First-principles data

According to HSE06+D3(BJ), a 2D sheet of Co2AsTe2 in No. 194 (2-layer slab) has an electronic DOS in a window of about ±0.2 eV centered on the Fermi energy of 0.172 states/eV per atom.

According to DFT (PBEsol), the (100) face of Hf-Sn compound Hf8Sn in No. 139 (film 4.7 angstroms in thickness) (remark: doubtful) has an electronic DOS in a window of about ±0.2 eV centered on the Fermi energy of 1.096 states/eV per atom.

According to DFT (LDA), the (11-20) surface of ScInO in R-3m (10.3 Å film) has an electronic DOS in a window of about ±0.2 eV centered on the Fermi energy of 0.326 states/eV per atom.

At the DFT (PBEsol) level, the (100) face of Mn-Fe compound MnFe3 in No. 139 (film 6.9 angstroms in thickness) (remark: doubtful) shows an electronic DOS in a window of about ±0.2 eV centered on the Fermi energy of 1.425 states/eV per atom, a spin polarisation of the electronic states near the Fermi level of -11.76 % and a highest spin moment of any atom of 3.122 Bohr magnetons.

At the HSE03 level, the scandium manganese palladium germanide Sc3Mn2PdGe3 in No. 38 (remark: not the ground state) shows an electronic DOS in a window of about ±0.2 eV centered on the Fermi energy of 0.296 states/eV per atom, a spin polarisation of the electronic states near the Fermi level of 12.36 % and a highest spin moment of any atom of 3.866 Bohr magnetons.

At the DFT (LDA) level, the (10-10) face of Y-Rh-Ga-Sn compound Y3RhGa3Sn2 in No. 189 (film 6.2 angstroms in thickness) (remark: doubtful) shows an electronic DOS in a window of about ±0.2 eV centered on the Fermi energy of 0.663 states/eV per atom.

At the GAM level, the (110) surface of RhAu2Zn3 in P4/mmm (6.4 Å film) (remark: doubtful) shows an electronic DOS in a window of about ±0.2 eV centered on the Fermi energy of 0.312 states/eV per atom.

According to DFT (r2SCAN), a (101)-oriented slab of La-Pd-Ga compound La2PdGa10 (about 13 Å thick, orientation given in the ordered crystal's axes, with germanium in place of the outermost gallium) has an electronic DOS in a window of about ±0.2 eV centered on the Fermi energy of 0.311 states/eV per atom.

At the DFT (r2SCAN) level, the (10-10) surface of YbNiAl in P-62m (22.8 Å film) (remark: doubtful) shows an electronic DOS in a window of about ±0.2 eV centered on the Fermi energy of 1.609 states/eV per atom.

According to DFT (r2SCAN), the (100) surface of RhPd8 in I4/mmm (8.2 Å film) has an electronic DOS in a window of about ±0.2 eV centered on the Fermi energy of 2.249 states/eV per atom.

At the r2SCAN+rVV10+SOC level, the (010) face of Ta-Al compound Ta3Al in No. 63 (film 4.7 angstroms in thickness) shows an electronic DOS in a window of about ±0.2 eV centered on the Fermi energy of 0.956 states/eV per atom.

According to DFT (PBEsol), the (100) face of Sr-Mg-Au-Ga compound SrMg2AuGa in No. 107 (film 6.6 angstroms in thickness) has an electronic DOS in a window of about ±0.2 eV centered on the Fermi energy of 0.608 states/eV per atom.

At the hybrid DFT (HSE06) level, a (001) film of ScIrAl2 (about 14 Å thick (on the ordered crystal's own axes), with Tl for the outermost Al) shows an electronic DOS in a window of about ±0.2 eV centered on the Fermi energy of 0.486 states/eV per atom.

According to N12, the (110) face of lutetium aluminum silicide LuAlSi in No. 63 (film 14.7 angstroms in thickness) has an electronic DOS in a window of about ±0.2 eV centered on the Fermi energy of 0.410 states/eV per atom.

According to SOGGA, the (10-11) surface of Ir2Cu3 in R-3m (6.9 Å film) has an electronic DOS in a window of about ±0.2 eV centered on the Fermi energy of 0.741 states/eV per atom.

At the vdW-DF-cx level, the (0001) face of V-Rh compound VRh3 in No. 194 (film 12.8 angstroms in thickness) shows an electronic DOS in a window of about ±0.2 eV centered on the Fermi energy of 1.069 states/eV per atom.